DFT results

* adsorption system AlH2(N(CH3)2) on molybdenum (110): optB88-vdW//rev-vdW-DF2 (remark: the same calculation in rev-vdW-DF2 missed its lab check on binding energies) adsorption Gibbs free energy ΔG_ads(T, p) at T = 200 °C and p = 10 Pa, harmonic approximation -1.70 eV, adsorption Gibbs free energy ΔG_ads(T, p) at T = 300 °C and p = 10 Pa, harmonic approximation -1.42 eV, adsorption Gibbs free energy ΔG_ads(T, p) at T = 400 °C and p = 10 Pa, harmonic approximation -1.14 eV
* NO adsorbed on Ru(10-11): optB88-vdW//rev-vdW-DF2 (remark: the same calculation in rev-vdW-DF2 missed its lab check on binding energies) adsorption Gibbs free energy ΔG_ads(T, p) at T = 200 °C and p = 10 Pa, harmonic approximation -1.72 eV, adsorption Gibbs free energy ΔG_ads(T, p) at T = 300 °C and p = 10 Pa, harmonic approximation -1.45 eV, adsorption Gibbs free energy ΔG_ads(T, p) at T = 400 °C and p = 10 Pa, harmonic approximation -1.19 eV